Calculated properties

When Ge on Al's site next to a vacancy of N in wurtzite AlN (P63mc) (charge +1, spin 1/2, about Cs symmetry, nucleus: N with 3 Al at 1.90 to 1.92 Å and 1 Ge at 1.93 Å, 1.93 Å from the atom with the most spin, mean of 2 alike) is calculated with r²SCAN on HSE06 geometries, the quadrupole coupling eQVzz/h of ¹⁴N is 1.80 MHz and the net spin on the atom (in its Voronoi cell) is 0.049 electrons.